DFT results

We ran r2SCAN+rVV10 shifted to the HSE06 gap on K<sub>2</sub>FeSe<sub>2</sub> (Ibam) and found that its onset of direct absorption at 10 per μm is 1.91 eV and its efficiency of an ideal solar cell 0.5 μm thick by direct absorption is 23.0 %.
When Ag<sub>2</sub>HfTeO<sub>6</sub> (Fm-3m) is calculated with r2SCAN shifted to the HSE06 gap, the onset of direct absorption at 10 per μm is 5.07 eV, the direct absorption at 589 nm is 0.00 per μm and the efficiency of an ideal solar cell 0.5 μm thick by direct absorption is 0.0 %.
We ran r2SCAN shifted to the HSE06 gap on Ba<sub>2</sub>ScAsO<sub>6</sub> (Fm-3m) and found that its onset of direct absorption at 10 per μm is 5.85 eV, its direct absorption at 589 nm is 0.00 per μm and its efficiency of an ideal solar cell 0.5 μm thick by direct absorption is 0.0 %.
When SrMnF<sub>6</sub> (Fm-3m) is calculated with r2SCAN+U shifted to the HSE06 gap, the onset of direct absorption at 10 per μm is 6.61 eV, the direct absorption at 589 nm is 0.00 per μm and the efficiency of an ideal solar cell 0.5 μm thick by direct absorption is 0.0 %.
When Rb<sub>2</sub>LiMoF<sub>6</sub> (Fm-3m) is calculated with r2SCAN+U shifted to the HSE06 gap, the onset of direct absorption at 10 per μm is 7.75 eV, the direct absorption at 589 nm is 0.00 per μm and the efficiency of an ideal solar cell 0.5 μm thick by direct absorption is 0.0 %.
We ran r2SCAN shifted to the HSE06 gap on Cd<sub>4</sub>B<sub>6</sub>O<sub>13</sub> (I-43m) and found that its onset of direct absorption at 10 per μm is 5.08 eV, its direct absorption at 589 nm is 0.00 per μm and its efficiency of an ideal solar cell 0.5 μm thick by direct absorption is 0.0 %.
When cubic bismuth pyrostannate is calculated with r2SCAN shifted to the HSE06 gap, the onset of direct absorption at 10 per μm is 4.79 eV, the direct absorption at 589 nm is 0.00 per μm and the efficiency of an ideal solar cell 0.5 μm thick by direct absorption is 0.0 %.
We ran r2SCAN+rVV10 shifted to the HSE06 gap on CH<sub>5</sub>SeSBr<sub>3</sub> (P1) and found that its onset of direct absorption at 10 per μm is 1.04 eV and its efficiency of an ideal solar cell 0.5 μm thick by direct absorption is 28.4 %.